DFT results

compound  space group  case  method  remark  surface energy [J/m2]
cubic sodium tetrathiophosphate(001) surface  -  slab thickness = 13.8 Å  PBE+D3  doubtful: it includes the strain energy of another functional's geometry  0.51
Heusler Co$_{2}$ZnGe(110) surface  -  slab thickness = 6.0 Å  MACE-MPA-0 (machine-learned potential)  -  1.33
Ni2CuZn3  P4/mmm  (110) surface, 7.6 Å film  BLYP  doubtful: it includes the strain energy of another functional's geometry  0.78
InScO$_{3}$(11-20) surface  #161  slab thickness = 10.9 Å  PBEsol  doubtful: it includes the strain energy of another functional's geometry  1.40
Ti2Ga  P63/mmc  (10-10) surface, 15.5 Å film  PBEsol  -  2.34
AgAuTe(100) surface  #63  slab thickness = 4.4 Å  PET-OMat-S (machine-learned potential)  -  0.02
LuAuGe  P63mc  (11-20) surface, 6.5 Å film  LDA  -  1.60
NaFeAs  P4/nmm  (100) surface, 9.8 Å film  PBEsol  doubtful: it includes the strain energy of another functional's geometry  1.24
TiVO$_{4}$(100) surface  #113  slab thickness = 4.6 Å  SevenNet-0 (machine-learned potential)  -  0.55
HfWO4  Cmmm  (100) surface, 13.5 Å film  PBEsol  -  0.95
Sn5SeTe4  R-3m  (11-20) surface, 4.4 Å film  PBEsol  -  0.27
NiAs-type platinum monobismuthide(11-20) surface  -  slab thickness = 8.7 Å  LDA  -  0.90
Al4PAsSb2  Cm  (010) surface, 8.3 Å film  MACE-MPA-0 (machine-learned potential)  -  0.52
TiGeSi(110) surface  #22  slab thickness = 4.2 Å  PBEsol  -  1.94
rock-salt scandium(III) nitride(110) surface  -  slab thickness = 9.5 Å  PBEsol  -  2.85
RuIr5  C2/m  (010) surface, 4.0 Å film  PET-OMat-S (machine-learned potential)  -  2.84
NiZnAs$_{2}$Te$_{2}$(110) surface  #31  slab thickness = 8.2 Å  PBE  doubtful: it includes the strain energy of another functional's geometry  0.30
ordered Ga$_{0.8}$Al$_{0.2}$P(11-20) surface  #160  slab thickness = 7.6 Å  PBEsol  doubtful: it includes the strain energy of another functional's geometry  0.88
Pt$_{2}$Si$_{3}$(0001) surface  #194  slab thickness = 18.0 Å  rSCAN  doubtful: it includes the strain energy of another functional's geometry  1.23
PtCuAl4  P4/mmm  (101) surface, 6.7 Å film  EAM (force field)  -  0.61
CoNi$_{2}$Si$_{6}$(100) surface  #71  slab thickness = 3.8 Å  LDA  -  1.80
NiCuAl$_{2}$(110) surface  #123  slab thickness = 8.2 Å  PBEsol  -  1.50
corundum-type diindium trioxide(0001) surface  -  slab thickness = 14.6 Å  PBEsol  -  1.21
Ti$_{2}$NbCN$_{2}$(001) surface  #71  slab thickness = 18.3 Å  SevenNet-l3i5 (machine-learned potential)  -  2.09
chalcopyrite copper aluminium ditelluride(110) surface  -  slab thickness = 8.5 Å  PBE  doubtful: it includes the strain energy of another functional's geometry  0.36
wurtzite magnesium selenide(11-20) surface  -  slab thickness = 8.4 Å  PBEsol  -  0.47
M'-yttrium orthotantalate(010) surface  #13  slab thickness = 16.3 Å  MACE-MPA-0+D3(BJ) (machine-learned potential)  -  0.93
FeCo4  I4/mmm  (110) surface, 3.5 Å film  revPBE  doubtful: it includes the strain energy of another functional's geometry  2.52
InBAs2  P3m1  (11-20) surface, 5.6 Å film  PBEsol  -  0.28
TaMoN$_{2}$(11-20) surface  #156  slab thickness = 4.6 Å  PBE  doubtful: it includes the strain energy of another functional's geometry  1.27
WMo2Si6  C222  (001) surface, 19.7 Å film  PBEsol  -  2.22
Pt$_{3}$S$_{2}$Se$_{4}$(010) surface  #12  slab thickness = 5.6 Å  PBE  doubtful: it includes the strain energy of another functional's geometry  0.89